clean TiN(100), C atom (in C5H9O2; bonded to 3 H and C; one of 3 alike) of reacted tBuCOOH (split into C5H9O2 (on Ti) and H (on Ti)), at a coverage of 0.86/nm²; r2SCAN ΔSCF on r2SCAN+rVV10 geometries (remark: not checked against measurements; other products may be lower); initial-state part of the C 1s shift (relative to C bonded to 3 H and C in gaseous tBuCOOH, a mean over 3 such atoms, after adding the adsorbate-free surface's work function) -0.85 eV
clean GaN(101̄0), C atom (bonded to O and 2 C) of intact adsorbed hexafluoroacetylacetone (enol), at a coverage of 1.01/nm²; r2SCAN ΔSCF on r2SCAN+rVV10 geometries (remark: not checked against measurements; at best metastable, as a reacted form is lower); initial-state part of the C 1s shift (relative to C bonded to O and 2 C in gaseous Hhfac, 1.31, 1.36 and 1.52 Å from its heavy neighbours) -0.21 eV